Calculated properties

HCl-modified Ge(100) (1.6 HCl nm⁻² added to the bare p(2×2) buckled-dimer surface), recoil ejection of H from the surface, 3.286 eV primary knock-on atom H, 0.51 Å deeper than the outermost atom, 1 H–Ge bond to the slab, directed along the normal toward vacuum, 1.28 nm² cell, 0 K, one simulation by r2SCAN molecular dynamics -> kinetic energy of H along the surface normal at t = 2.28 fs 2.24 eV, kinetic energy of H along the surface normal at t = 5.34 fs 0.94 eV, kinetic energy of H along the surface normal at t = 10 fs 0.42 eV, kinetic energy of H along the surface normal at t = 16.69 fs 0.20 eV
4H-SiC(0001), with one H on each top Si atom, recoil ejection of H from the surface, kick along the outward normal to the H atom, which has 1 H-Si bond to the surface and is outermost, 0.98 nm² cell at 0 K, one trajectory after a recoil of 4.075 eV by r2SCAN molecular dynamics -> kinetic energy of H along the surface normal at t = 2.04 fs 2.89 eV, kinetic energy of H along the surface normal at t = 4.68 fs 1.39 eV, kinetic energy of H along the surface normal at t = 8.7 fs 0.60 eV, kinetic energy of H along the surface normal at t = 13.47 fs 0.33 eV